With CHGNet 0.3.0 (machine-learned potential), we obtain for ZrMoP (space group P-62m) a volume of 16.2 Å³/atom.